First-principles data

HSE06+D3(BJ) gives a near-interfacial O_i defect in the a-HfO2/single-layer WS2 heterostructure (0.1 Å into the monolayer WS2 from interface 1, bonded to 1 S at charge 0, bonded to 1 H + 1 Hf at charge -2) (remark: one site in one model; a metastable level; this method missed its lab check) a CTL (0/-1) referenced to the VBM of single-layer WS2 of 1.96 eV, an ε(0/-1) below the CBM of monolayer WS2 of 0.11 eV, an E(0/-1) − EV, with EV of amorphous HfO2 of 3.22 eV and a depth of the (0/-1) defect level below the conduction band edge of amorphous HfO2 of 2.34 eV.